DFT results

Crystal	Space group	System	Functional	Relative energy taking the Cm atomic ordering with 0% unlike-species pairs as zero [meV atom⁻¹]
ordered GeS0.2Se0.4Te0.4	P1	ordered, space group Cm, 40% unlike pairs	SevenNet-l3i5 (machine-learned potential)	5.205